gaseous Ge(NH2), name: amidogermanium / ωB97M-V//ωB97X-D3(BJ) / Ge 4p share of the orbital emptied by vertical ionization 95 % / root-mean-square radius of the orbital emptied by vertical ionization 1.7 Å
gaseous GeHF, name: fluorogermylene / ωB97M-V//ωB97X-D3(BJ) / Ge 4p share of the orbital emptied by vertical ionization 42 % / H 1s share of the orbital emptied by vertical ionization 25 % / Ge 4s share of the orbital emptied by vertical ionization 20 % / F 2p share of the orbital emptied by vertical ionization 10 % / root-mean-square radius of the orbital emptied by vertical ionization 1.6 Å
gaseous GeHMeCl, name: chlorohydrido(methyl)germanium / ωB97M-V//ωB97X-D3(BJ) / Ge 4p share of the orbital emptied by vertical ionization 54 % / Ge 4s share of the orbital emptied by vertical ionization 14 % / Cl 3p share of the orbital emptied by vertical ionization 13 % / H 1s share of the orbital emptied by vertical ionization 8 % / C 2p share of the orbital emptied by vertical ionization 7 % / root-mean-square radius of the orbital emptied by vertical ionization 1.8 Å
gaseous Ge(SH), name: (sulfanyl)germanium / ωB97M-V//ωB97X-D3(BJ) / Ge 4p share of the orbital emptied by vertical ionization 91 % / root-mean-square radius of the orbital emptied by vertical ionization 1.7 Å